First-principles data

formula & symmetry & case & functional & remark & result \\
\hline
Zn$_{6}$S$_{4}$SeTe & Cm, No. 8 & neutral Te$_\text{Zn}$ center (site 4 of 6), calculated in a cell of 36 atoms & DFT-PBEsol & - & calculated widest gap near the Fermi level 0.344 eV; calculated gap between filled and empty levels 0.344 eV \\
SrCaRhAgN & Pmmm, No. 47 & - & BEEF-vdW & - & bulk modulus 62 GPa \\
LaRhNiGa$_{2}$ & P4/nmm, No. 129 & - & DFT-PBEsol & - & lowest optical phonon at the zone centre (negative if imaginary) 58.34 cm⁻¹ \\
HgGeSe & P3m1, No. 156 & Cd$_\text{Hg}$ center, substitution level 1/9 & PET-OMat-S (machine-learned potential) & - & substitution energy 0.21 eV \\
Al$_{8}$C$_{3}$N$_{4}$ & R$\bar{3}$m, No. 166 & Sb$_\text{Al}$ center (next to 3 C), substitution level 1/24 & v2-sregTM & - & density of states within about 0.4 eV of the Fermi level 0.110 states/eV per atom \\
Hf$_{2}$Ge & I4/mcm, No. 140 & Sc$_\text{Hf}$ center, substitution level 1/16 & HSE12s & - & density of states within about 0.4 eV of the Fermi level 0.362 states/eV per atom \\
MgCuInTe$_{3}$ & Cm, No. 8 & (010)-oriented surface, thickness t = 4.4 Å & DFT-PBEsol & - & surface energy 0.30 J/m2 \\
V$_{3}$C & Pmmn, No. 59 & (100)-oriented surface, thickness t = 6.2 Å & DFT (LDA) & doubtful: it includes the strain energy of another functional's geometry & surface energy 3.10 J/m2 \\